bare TiSi2(001) in the C54 phase, HfCl4 adsorbed on a full inhibitor layer of acetylacetone (enol) (bound by Hacac → C5H7O2* + H*; 2.6 per nm²), less one molecule per cell,, surface cell area 1.57 nm²
functional: rev-vdW-DF2//r2SCAN+rVV10
remark: not checked against measurements; the slab has a lower form
non-dissociative adsorption energy (negative if bound): -2.80 eV

Cu (111), bare, RuO4 adsorbed on a full inhibitor layer of benzotriazole (bound by benzotriazole → C6H4N3* + ½ H2; 4.7 per nm²), surface cell area 1.48 nm²
functional: optB88-vdW//r2SCAN+rVV10
remark: not checked against measurements; it binds more strongly between the inhibitors; the adsorbed precursor is ionized, so this holds only at about one per cell
non-dissociative adsorption energy (negative if bound): -0.76 eV

amorphous SiO2 after drying, with exposed, strained Si and a free OH coverage of 1.4 per nm², PCl3 adsorbed, surface cell area 1.45 nm²
functional: HSE06-D3(BJ)//r2SCAN+rVV10
remark: not checked against measurements; one patch of a glass that a learned potential made; the slab has a lower form
non-dissociative adsorption energy (negative if bound): -0.73 eV

amorphous Al2O3 with 7.2 OH per nm², GaCl3 adsorbed on a full inhibitor layer of (dimethylamino)trimethylsilane (bound by SiMe3(NMe2) + H* → SiC3H9* + C2H7N; 2.7 per nm²), less one molecule per cell,, 1.11 nm² cell
functional: ωB97M-V//r2SCAN+rVV10
remark: not checked against measurements; one patch of a glass that a learned potential made; the slab has a lower form
non-dissociative adsorption energy (negative if bound): -2.22 eV

bare W(110), tetrakis(dimethylamido)hafnium adsorbed on a full inhibitor layer of butylphosphonic acid (bound by BuPO3H2 → PC4H10O3* + ½ H2; 5.4 per nm²), 1.48 nm² cell
functional: optB88-vdW//r2SCAN+rVV10
remark: not checked against measurements
non-dissociative adsorption energy (negative if bound): -0.97 eV

amorphous HfO2 with 6.7×10¹⁴ OH/cm², tetrakis(dimethylamido)hafnium adsorbed on a full inhibitor layer of acetylacetone (enol) (bound by Hacac + OH* → C5H7O2* + H2O; 3.3 per nm²), less one molecule per cell,, surface cell area 1.19 nm²
functional: rev-vdW-DF2//r2SCAN+rVV10
remark: not checked against measurements; one patch of a glass that a learned potential made
non-dissociative adsorption energy (negative if bound): -0.62 eV

Ru (0001), bare, HfCl4 adsorbed on a full inhibitor layer of acetylacetone (enol) (bound by Hacac → C5H7O2* + ½ H2; 2.5 per nm²), less one molecule per cell,, surface cell area 1.57 nm²
functional: r2SCAN+rVV10
remark: not checked against measurements
non-dissociative adsorption energy (negative if bound): -1.59 eV

β-Si3N4(0001) surface terminated with 6.0 OH nm⁻² and 6.0 NH nm⁻², tricarbonyl(trimethylenemethane)ruthenium adsorbed on a full inhibitor layer of (dimethylamino)trimethylsilane (bound by SiMe3(NMe2) + H* → SiC3H9* + C2H7N; 2.0 per nm²), surface cell area 1.50 nm²
functional: HSE06-D3(BJ)//r2SCAN+rVV10
remark: not checked against measurements; the slab has a lower form
non-dissociative adsorption energy (negative if bound): -0.47 eV

Si(100)-(2×1), with one H on each dimer atom, TiI4 adsorbed, 1.18 nm² cell
functional: HSE06-D3(BJ)//r2SCAN+rVV10
remark: not checked against measurements
non-dissociative adsorption energy (negative if bound): -0.81 eV

m-ZrO2(-111) hydroxylated with 4.5 bridging OH nm⁻², MoO2Cl2 adsorbed on a full inhibitor layer of trimethoxy(propyl)silane (bound by Si(nPr)(OMe)3 + H* → SiC5H13O2* + CH4O; 2.3 per nm²), surface cell area 1.33 nm²
functional: optB88-vdW//r2SCAN+rVV10
remark: not checked against measurements; includes a rearrangement of the surface
non-dissociative adsorption energy (negative if bound): -0.38 eV

bare Mo(110), bis(tert-butylimido)bis(dimethylamido)molybdenum adsorbed on a full inhibitor layer of acetic acid (bound by AcOH → C2H3O* + O* + ½ H2; 3.9 per nm²), 1.54 nm² cell
functional: r2SCAN+rVV10
remark: not checked against measurements
non-dissociative adsorption energy (negative if bound): -1.02 eV

bare (100) face of TiN, MoO2Cl2 adsorbed on a full inhibitor layer of butylphosphonic acid (bound by BuPO3H2 → PC4H10O3* + ½ H2; 5.6 per nm²), surface cell area 1.78 nm²
functional: rev-vdW-DF2//r2SCAN+rVV10
remark: not checked against measurements
non-dissociative adsorption energy (negative if bound): -0.43 eV